DFT results

With PBEsol, we obtain for TiAgAl2 [P3m1, trigonal] a lattice constant a of 2.861 Å, a lattice constant c of 9.142 Å, a density of 5.372 g/cm³ and a mean distance to the nearest neighbour of 2.786 Å.